Simulation summary

formula & symmetry & system & functional & remark & result & experimental value \\
\hline
ZrY2N3 & P-3m1 & (10-12) surface plane & learned potential, on a structure that it relaxed and DFT didn't & - & ML-potential ΔE_ads(CO) on the ML-relaxed, not DFT-relaxed, structure -1.10 eV & - \\
Sn4Rh4Sr3 & I-43m & (411) surface plane & r2SCAN & - & surface energy 1.06 J/m^2 & - \\
TiSi2-type titanium digermanide & - & (131) surface plane & r2SCAN & - & DFT-r2SCAN adsorption energy of atomic oxygen -1.209 eV & - \\
NaVO2 & R-3m & - & r2SCAN & - & Wulff shape elongation 1; flatness of the minimum-surface-energy crystal shape 1.02; dominant facet family's share of the equilibrium crystal shape (ECS) area 93 %; mean specific surface energy of the Wulff polyhedron 0.94 J/m^2; formation energy of a 5 nm nanoparticle -2.318 eV per atom; sphericity of the equilibrium crystal shape 0.83 & - \\
NiMg & Pm-3m & - & r2SCAN & - & RMS Fermi velocity vF,rms 8.30 10⁵ m/s; plasma frequency along the a axis 6.26 eV; Drude plasma frequency for E ∥ b 6.26 eV; ωp,c 6.26 eV & - \\
SrTbF5 & P21/c & - & HSE06 & 4f levels left out & calculated band gap 9.15 eV & - \\
In2Rh3Y & P-3m1 & (11-20) surface plane & r2SCAN & - & surface energy 1.33 J/m^2 & - \\
ZrNiAu & I4mm & - & r2SCAN & - & net magnetic moment μ 0.00 μB per atom & - \\
Zr8C5 & R-3m & (01-12) surface plane & the study of adsorption in HSE06 (starting from r2SCAN's structures) & - & energy of adsorption of CO from the Heyd–Scuseria–Ernzerhof (HSE06) functional -4.108 eV & - \\
PaBa2P3 & C2/m & (10-1) surface plane & r2SCAN & - & E_vac − E_VBM 3.61 eV & - \\
BaSbF5 & Pbcm & - & HSE06 & - & calculated band gap 6.13 eV & - \\
ordered CdTe0.25Se0.75 & Pmm2 & (100) surface plane & r2SCAN & - & surface energy 0.33 J/m^2 & - \\
2H-WSe2 & P63/mmc & - & r2SCAN+D4 & - & incompressibility 49 GPa & bulk modulus 72 GPa \\
BiAu3Ca4 & Pmm2 & - & r2SCAN+rVV10 & - & shear modulus 20 GPa; modulus of elasticity in tension 53 GPa & - \\
Ta3ZrC4 & C2/m & - & r2SCAN & - & formation energy -0.79 eV per atom & - \\
Zr3Si2 & P4/mbm & - & r2SCAN & - & incompressibility 138 GPa & - \\